Task: estimate the PBEsol+D3(BJ)+SOC result for Zn₂SeTe [P4̄m2] ([110] axis strained by +2%, remaining dimensions unchanged).
Answer: calculated smallest direct gap 0.454 eV
Experimentally, unstrained ZnSe0.5Te0.5 (alloy, F-43m) has a band gap of 2.12 eV.

Q: What does mBJ give for LiBiTi2O6 [P4/mmm]?
A: The calculated band gap is 2.95 eV.

Task: estimate the r2SCAN meta-GGA result for C7Si5 [Cm].
Answer: density of states within about 0.4 eV of the Fermi level 0.076 states/eV per atom

Task: estimate the DFT (PBEsol) result for HfZrH₄ [Fd3̄m].
Answer: formation energy -0.62 eV per atom

Task: estimate the HSE06 hybrid DFT result for cotunnite-type calcium hydride.
Answer: calculated band gap 4.06 eV

Task: estimate the DFT (PBE) result for AlSb [P63/mmc].
Answer: formation energy 0.02 eV per atom
In the lab, AlSb (cubic, F-43m) shows a formation enthalpy of -50.2 kJ/mol, or -0.26 eV/atom (298 K).

Q: What does HSE06@PBE give for spinel zirconium(IV) nitride?
A: The calculated band gap is 1.80 eV.
In experiments on Zr3N4 (cubic (c-Zr3N4), I-43d), the band gap is 1.6 eV.

Task: estimate the DFT (PBEsol) result for a 2D form of Hf₂N₂IBr (remark: doubtful).
Answer: ionization potential 5.30 eV

Q: What does r2SCAN meta-GGA give for MnFe₂CoNi₈ [Pmm2]?
A: The density of states within about 0.4 eV of the Fermi level is 0.555 states/eV per atom, the spin polarisation near the Fermi level is -41.25 % and the largest spin moment on one atom is 3.614 μB.

Q: What does SevenNet-0 (machine-learned potential) give for ScHf₂Nb [Pmm2] (remark: doubtful: it relaxed to a cell whose proportions differ from the given one's by over 8%)?
A: The bulk modulus is 95 GPa.

Q: What does r2SCAN meta-GGA give for K₄PbTe₃ [I4/mcm] (same cell size and shape as Tl₄PbTe₃)?
A: The mean distance to the nearest neighbour is 3.235 Å and the mean distance from the K site to its 9 nearest neighbours is 3.568 Å.

Q: What does r2SCAN meta-GGA give for Na₄Mg₂SeS₃ [Amm2]?
A: The energy relative to the Fmm2 order is 1.225 meV/atom.

Q: What does DFT (PBE) give for Sc₃BTl [Pm3̄m]?
A: The density of states within about 0.2 eV of the Fermi level is 0.901 states/eV per atom, the shear modulus (Hill average) is 54.67 GPa, the Young's modulus (Hill average) is 132.5 GPa, the elastic constant C11 is 161.3 GPa, the elastic constant C12 is 34.38 GPa and the elastic constant C44 is 49.47 GPa.

Q: What does DFT (PBEsol) give for Sr₂GaVO₆ [Fm3̄m]?
A: The static dielectric constant is 58.6.

Q: What does GW (G0W0 from PBE) give for lithium hydroxide (LiOH) [P4/nmm] ([100] axis strained uniaxially by +0.75%)?
A: The calculated smallest direct gap is 7.472 eV.

Task: estimate the HSE06@PBE result for calcite-type lutetium borate ((0001) in-plane biaxial strain of +1%).
Answer: calculated band gap 7.06 eV